## L12 Ni3Sn(221) slab in Pm-3m, no spin
r2SCAN meta-GGA results
workfunction: 4.48 eV

## Ti3CSb(150) slab in Cmcm
r2SCAN meta-GGA results
workfunction: 3.85 eV

## L10 MnIr(110) slab
r2SCAN meta-GGA results
workfunction: 4.77 eV

## V3N2 in R-3c, (11-26) surface
r2SCAN meta-GGA results
workfunction: 3.81 eV

## PdPt4 in Immm, (015) surface
r2SCAN meta-GGA results
workfunction: 5.60 eV

## B2 HfRu in Pm-3m, (110) surface
r2SCAN+rVV10 results
workfunction: 4.46 eV

## ordered NbIrGe0.5Si0.5(22-1) slab in P2_1/c
r2SCAN meta-GGA results
workfunction: 4.68 eV

## CsCl-type Mg0.5Hg0.5(110) slab
r2SCAN+rVV10 results
workfunction: 4.07 eV